Relaxed structures from a DFT study of these cases:
- cleavage on the (10-11) plane of Al2O3 (R-3c); corundum-type structure
- the (10-11) surface of Al2O3 (R-3c); corundum-type structure

They can include metastable forms, forms that only their symmetry keeps from distorting, and reference structures, such as a clean host or a free molecule. Many lattices were held, and may come from another functional. Learned potentials proposed many of the starting structures, and made any amorphous part.

A slab (32 Al and 48 O atoms), relaxed in r2SCAN with the first 20 atoms held:
80
Lattice="2.3777 -4.5411 0 7.1331 4.5411 0 0 0 27.8" pbc="T T F"
O 0.728 -0.223 12.138
O 5.484 -0.223 12.138
Al 2.378 -0.992 12.499
Al 7.133 -0.992 12.499
O 3.834 -2.253 12.899
O 6.212 2.288 12.899
Al 2.378 -3.513 13.299
Al 4.755 1.028 13.299
O 3.106 0.259 13.659
O 7.861 0.259 13.659
O 1.649 -1.871 14.101
O 6.405 -1.871 14.101
Al 4.755 -2.64 14.462
Al 7.133 1.901 14.462
O 3.299 -3.901 14.862
O 5.677 0.64 14.862
Al 2.378 -0.62 15.261
Al 7.133 -0.62 15.261
O 4.027 -1.389 15.622
O 6.405 3.152 15.622
O 3.749 0.018 6.119
O 8.505 0.018 6.119
Al 2.334 -0.604 6.839
Al 7.09 -0.604 6.839
O 1.149 -1.913 6.939
O 5.905 -1.913 6.939
Al 2.085 -3.44 7.261
Al 4.463 1.101 7.261
O 1.467 0.805 7.575
O 6.223 0.805 7.575
O 3.153 -1.318 8.307
O 5.53 3.223 8.307
Al 4.732 -2.178 8.437
Al 7.11 2.363 8.437
O 3.744 1.064 8.961
O 8.5 1.064 8.961
Al 2.382 -0.192 9.487
Al 7.137 -0.192 9.487
O 0.72 -0.948 9.698
O 5.475 -0.948 9.698
O 4.003 -3.108 10.154
O 6.381 1.433 10.154
Al 2.367 -3.857 10.511
Al 4.745 0.684 10.511
O 3.313 -0.585 10.977
O 8.069 -0.585 10.977
Al 4.75 -1.855 11.314
Al 7.128 2.686 11.314
O 1.645 -2.619 11.678
O 4.023 1.922 11.678
O 3.11 1.007 16.083
O 7.866 1.007 16.083
Al 2.383 -4.298 16.446
Al 4.761 0.243 16.446
O 1.442 -1.027 16.783
O 6.198 -1.027 16.783
Al 4.766 -2.296 17.25
Al 7.144 2.245 17.25
O 3.13 -3.045 17.607
O 5.507 1.496 17.607
O 4.036 -0.665 18.062
O 6.413 3.877 18.062
Al 2.374 -1.42 18.274
Al 7.129 -1.42 18.274
O 3.389 1.865 18.799
O 8.144 1.865 18.799
Al 2.401 -3.975 19.323
Al 4.778 0.566 19.323
O 1.603 -0.294 19.454
O 6.358 -0.294 19.454
O 3.288 -2.417 20.186
O 5.666 2.124 20.186
Al 5.048 -2.713 20.499
Al 7.425 1.828 20.499
O 3.606 0.301 20.822
O 8.362 0.301 20.822
Al 2.421 -1.008 20.922
Al 7.177 -1.008 20.922
O 1.006 -1.631 21.641
O 5.761 -1.631 21.641

A slab (32 Al and 48 O atoms), relaxed in r2SCAN with the first 20 atoms held:
80
Lattice="2.3777 -4.5411 0 7.1331 4.5411 0 0 0 29.4" pbc="T T F"
O 4.027 -3.116 12.941
O 6.405 1.425 12.941
Al 2.378 -3.886 13.302
Al 4.755 0.656 13.302
O 3.299 -0.605 13.701
O 8.054 -0.605 13.701
Al 4.755 -1.865 14.101
Al 7.133 2.676 14.101
O 1.649 -2.634 14.462
O 4.027 1.907 14.462
O 0.728 -0.223 14.904
O 5.483 -0.223 14.904
Al 2.378 -0.993 15.265
Al 7.133 -0.993 15.265
O 3.834 -2.253 15.664
O 6.212 2.288 15.664
Al 2.378 -3.513 16.064
Al 4.755 1.028 16.064
O 3.106 0.259 16.425
O 7.861 0.259 16.425
O 9.02 0.81 6.424
O 4.623 -2.072 6.597
Al 3.39 -3.15 7.061
Al 7.504 0.803 7.169
O 6.595 2.206 7.475
O 6.538 -0.496 7.82
O 1.594 -0.119 7.856
Al 4.911 -1.259 8.079
Al 7.32 3.493 8.273
O 3.15 -2.189 8.636
O 4.158 0.157 8.998
O 8.64 0.191 9.041
Al 2.53 -0.556 9.333
Al 7.069 -0.554 9.511
O 5.771 -1.905 9.726
O 0.936 -1.778 9.797
Al 2.39 -3.068 10.085
Al 4.671 1.327 10.216
O 1.678 0.676 10.532
O 6.362 0.714 10.54
O 5.48 3.047 10.92
O 3.132 -1.448 11.002
Al 4.742 -2.245 11.317
Al 7.156 2.323 11.313
O 8.584 1.036 11.714
O 3.822 1.044 11.769
Al 2.364 -0.218 12.131
Al 7.142 -0.199 12.164
O 0.717 -0.986 12.506
O 5.498 -0.983 12.479
O 1.634 -1.874 16.886
O 6.416 -1.872 16.86
Al 4.769 -2.639 17.235
Al 7.123 1.883 17.202
O 3.311 -3.901 17.596
O 5.682 0.648 17.652
Al 2.391 -0.613 18.048
Al 7.11 -0.639 18.052
O 4.001 -1.41 18.364
O 6.408 3.178 18.446
O 3.077 1.008 18.833
O 7.904 0.97 18.825
Al 2.461 -4.185 19.149
Al 4.743 0.21 19.281
O 6.197 -1.08 19.568
O 1.362 -0.952 19.64
Al 7.197 2.237 19.855
Al 4.603 -2.302 20.033
O 5.626 1.492 20.325
O 2.975 -3.015 20.368
O 3.983 -0.668 20.73
Al 4.569 2.732 21.092
Al 2.222 -1.599 21.286
O 3.161 1.802 21.509
O 7.727 2.18 21.545
O 7.671 -0.523 21.89
Al 6.762 0.881 22.197
Al 3.743 0.292 22.304
O 2.51 -0.785 22.769
O 5.246 0.874 22.941
